Simulation summary

Compound & Symmetry & Case & Functional & Remark & Result \\
\hline
IrCo & R-3m & (0001) surface, 8.3 Å film & DFT (PBEsol) & - & theoretical electronic band gap 0.00 eV \\
tetragonal IrAgCu$_{6}$ & P4/mmm & point defect Cu$_{\mathrm{Ir}}^{0}$, 32-atom cell, chemical potentials of the pure elements & TM & doubtful: it includes the strain energy of another functional's geometry & formation energy E$_{f}$ -0.55 eV \\
monoclinic Sc$_{3}$NO$_{3}$ & P2$_{1}$/m & (010) face, 6.3 Å thick film & HSE06 hybrid DFT & - & theoretical electronic band gap 3.80 eV \\
TaNbCrRu & P4mm & - & DFT (PBEsol) & - & lowest ω$_{opt}$(Γ) (< 0 if imaginary) 112.4 cm-1 \\
trigonal Hf$_{5}$VC$_{2}$N$_{4}$ & P3m1 & - & r2SCAN+rVV10 & - & DOS within ~0.4 eV of E$_{F}$ 0.320 states/eV per atom \\
trigonal CV$_{2}$ & P-3m1 & point defect Ge$_{\mathrm{C}}$, on 1 of 9 sublattice sites & PBEsol+DMFT & - & largest long-lived d-shell local moment in the paramagnetic state 0.137 μB; largest unscreened (instantaneous) d-shell local moment 1.798 μB \\
orthorhombic Si$_{5}$C & Cmc2$_{1}$ & point defect O$_{\mathrm{C}}$, on 1 of 6 sublattice sites & HSE06 hybrid DFT & doubtful: it includes the strain energy of another functional's geometry & substitution energy E$_{sub}$ -3.17 eV \\
monoclinic Y$_{3}$Ge$_{2}$Si$_{2}$ & C2/m & (001) face, 20.0 Å thick film & DFT (PBEsol) & - & work function 3.09 eV \\